Calculated properties

C12H9EuN2O8 in Cc | r²SCAN+rVV10 | shortest H–O bond length: 0.98 Å | shortest H–C bond length: 1.08 Å | shortest C–O bond length: 1.25 Å | shortest N–C bond length: 1.33 Å | shortest Eu–O bond length: 2.35 Å
BaPbSn₂Se₄ in P2/m, Mössbauer hyperfine parameters of 119Sn | r²SCAN+rVV10 | mean IS (vs. CaSnO₃ or SnO₂): 3.90 mm/s
Gd₄PdCd in F4̄3m | DFT (r2SCAN) | rigidity modulus: 24.0 GPa | Young modulus: 62.9 GPa | Poisson's ratio σ: 0.31 | ρ: 8.50 g/cm3 | incompressibility K: 54.6 GPa | AU: 0.01
GdAuSi in P6₃/mmc | DFT (r2SCAN) | ΔEf: -0.9 eV/atom
Y2SnS4 in Fd-3m | r²SCAN+rVV10 | ΔEf: -1.8 eV/atom
double perovskite strontium magnesium molybdate in P2₁/c | DFT (r2SCAN) | absolute value of eQV_zz/h at the magnesium nucleus: 0.447 MHz | highest pure quadrupole resonance frequency of magnesium: 0.127 MHz | electric field gradient (EFG) Vzz at molybdenum nuclei: 0.63 ×10²¹ V/m² | Mo quadrupolar asymmetry parameter ηQ: 0.37 | absolute value of eQV_zz/h at the molybdenum nucleus: 0.333 MHz | highest pure quadrupole resonance frequency of molybdenum: 0.097 MHz
ThPu2N4 in Cmcm | DFT (r2SCAN) | calculated bandgap: 0.0 eV
Yb₂Cu₂In in P4/mbm | DFT (r2SCAN) | ΔEf: -0.4 eV/atom